DFT results

| compound | space group | case | functional | result |
|---|---|---|---|---|
| GaNiV | P6₃/mmc, hexagonal | - | r²SCAN+SOC | density of states within about 0.2 eV of the Fermi level 0.948 states/eV per atom |
| CoNi3Cu2 | Pmn21 | (100) surface, 6.2 Å film | HSE03 | density of states within about 0.2 eV of the Fermi level 0.264 states/eV per atom; spin polarisation near the Fermi level -4.49 %; largest spin moment on one atom 2.094 μB |
| Zr3Pt2PdZn3 | P-62m | (10-10) surface, 18.6 Å film | r2SCAN | density of states within about 0.2 eV of the Fermi level 0.609 states/eV per atom |
| GaAgMgBa | R3m, rhombohedral | - | PBEsol | density of states within about 0.2 eV of the Fermi level 0.641 states/eV per atom; mean Fermi velocity 3.507 10⁵ m/s; shear modulus (Hill average) 14.32 GPa; Young's modulus (Hill average) 37.96 GPa; elastic constant C11 77.84 GPa; elastic constant C12 29.73 GPa |
| Al₃Ni₂PdHf₃ | P6̄2m, hexagonal | - | HSE06 | density of states within about 0.2 eV of the Fermi level 0.255 states/eV per atom |
| LiRuO3 | R3c | - | PBEsol | density of states within about 0.2 eV of the Fermi level 0.584 states/eV per atom; shear modulus (Hill average) 89.73 GPa; Young's modulus (Hill average) 227.8 GPa; elastic constant C11 281.0 GPa; elastic constant C12 69.23 GPa; elastic constant C13 131.0 GPa |
| GaCuAu₂Sc₄ (112̄0) surface | R3̄m, rhombohedral | 9.4 Å film | HSE12s | density of states within about 0.2 eV of the Fermi level 0.487 states/eV per atom |
| Y3Ru2Zn | P4/mmm | (110) surface, 7.2 Å film | HSE06 | density of states within about 0.2 eV of the Fermi level 0.697 states/eV per atom |
| Ag₂PO₄ (001) surface | Fddd, orthorhombic | 14.8 Å film | HSE06 | density of states within about 0.2 eV of the Fermi level 0.319 states/eV per atom |
| HgDy (110) surface | Pm3̄m, cubic | 7.8 Å film | PBEsol | density of states within about 0.2 eV of the Fermi level 4.161 states/eV per atom; spin polarisation near the Fermi level -77.56 %; largest spin moment on one atom 4.584 μB |
| SnPd₆La₂ | P3̄m1, trigonal | - | rev-vdW-DF2 | density of states within about 0.2 eV of the Fermi level 0.603 states/eV per atom |
| dicobalt germanide | P4/nmm, tetragonal | - | LDA | density of states within about 0.2 eV of the Fermi level 1.153 states/eV per atom; spin polarisation near the Fermi level -73.42 %; largest spin moment on one atom 1.123 μB |